Task: estimate the r2SCAN meta-GGA result for HfSnPtTe₆ (Cm, No. 8).
Answer: ρ_calc 7.240 g cm⁻³, mean NN distance 2.799 angstrom, cell length a 15.82 angstrom, b 4.051 angstrom, c 9.458 angstrom and ∠(a, c) of the conventional cell 107.9 °

Q: What does HSE06 hybrid DFT give for Al₅N₃PAs (C222, No. 21)?
A: The ρ_calc is 3.357 g cm⁻³, the mean NN distance is 2.061 angstrom, the cell length a is 4.908 angstrom, the b is 23.23 angstrom and the c is 4.907 angstrom.

Task: estimate the HSE06 hybrid DFT result for TlCuTiS₃ (P2₁/m, No. 11).
Answer: ρ_calc 5.492 g cm⁻³, mean NN distance 2.472 angstrom, cell length a 8.178 angstrom, b 3.599 angstrom, c 9.195 angstrom and ∠(a, c) of the conventional cell 113.0 °

Q: What does r2SCAN meta-GGA give for Al₃PAs₂ (I4̄m2, No. 119)?
A: The ρ_calc is 3.287 g cm⁻³, the mean NN distance is 2.419 angstrom, the cell length a is 3.967 angstrom, the c is 16.81 angstrom and the mean distance between the aluminum site and the 4 closest atoms is 2.428 angstrom.

Q: What does DFT (PBEsol) give for Mn₂CrIr₂CuGa₂ (P4̄m2, No. 115) (remark: doubtful)?
A: The ρ_calc is 11.87 g cm⁻³, the mean NN distance is 2.554 angstrom, the cell length a is 4.169 angstrom, the c is 6.032 angstrom and the mean distance between the manganese site and the 8 closest atoms is 2.573 angstrom.

Task: estimate the DFT (PBEsol) result for Hg₂Ge₂SeS (Fmm2, No. 42).
Answer: ρ_calc 7.643 g cm⁻³, mean NN distance 2.661 angstrom, cell length a 10.83 angstrom and b 14.50 angstrom

Q: What does HSE06 hybrid DFT give for BaAl2GeO6 (R-3)?
A: The ρ_calc is 4.579 g cm⁻³, the mean NN distance is 1.959 angstrom, the cell length a is 4.908 angstrom, the c is 18.77 angstrom and the mean distance between the germanium site and the 6 closest atoms is 1.901 angstrom.

Task: estimate the r2SCAN meta-GGA result for ZrTa2Si2 (P4/mbm).
Answer: ρ_calc 10.25 g cm⁻³, mean NN distance 2.576 angstrom, cell length a 6.879 angstrom, c 3.488 angstrom and mean distance between the zirconium site and the 4 closest atoms 2.721 angstrom

Task: estimate the r2SCAN meta-GGA result for Sb₃Ga₃N₅As (P3m1, No. 156).
Answer: ρ_calc 5.493 g cm⁻³, mean NN distance 2.049 angstrom, cell length a 3.258 angstrom, c 23.65 angstrom and mean distance between the antimony site and the 4 closest atoms 2.447 angstrom

Q: What does HSE06 hybrid DFT give for FrRb₂TaTe₄ (P4̄2c, No. 112) (P222 ordering, 33% unlike pairs)?
A: The ρ_calc is 4.786 g cm⁻³, the mean NN distance is 3.027 angstrom, the cell length a is 9.193 angstrom and the c is 8.911 angstrom.

Task: estimate the DFT (PBEsol) result for MnHg₃Se₄ (P4̄3m, No. 215) (magnetic moments reversed on every other (110) plane).
Answer: ρ_calc 7.339 g cm⁻³ and mean NN distance 2.547 angstrom

Q: What does HSE06 hybrid DFT give for Cs₃Au₂I (C2/m, No. 12) (ordered C2/m structure)?
A: The ρ_calc is 4.641 g cm⁻³, the mean NN distance is 3.764 angstrom, the cell length a is 9.300 angstrom, the b is 16.12 angstrom, the c is 9.311 angstrom and the ∠(a, c) of the conventional cell is 109.5 °.